First-principles data

| formula | system | method | outward z-displacement of Mo at time 14.45 fs [angstrom] | outward z-displacement of Mo at time 26.89 fs [angstrom] | outward z-displacement of Mo at time 43.38 fs [angstrom] | outward z-displacement of Mo at time 63.03 fs [angstrom] | outward z-displacement of Mo at time 88.29 fs [angstrom] | outward z-displacement of Mo at time 119.17 fs [angstrom] |
|---|---|---|---|---|---|---|---|---|
| initially bare Mo(100), then modified (added N: 7.6 per nm²) | recoil ejection of Mo from the surface, kick along the outward normal to the Mo atom, which has 9 Mo-Mo and 4 Mo-N bonds to the surface and lies 0.35 Å below the highest atom, 0.79 nm² cell at 0 K, one trajectory after a recoil of 7.991 eV | r²SCAN molecular dynamics | 0.56 | 1.01 | 1.53 | 2.03 | 2.52 | 3.02 |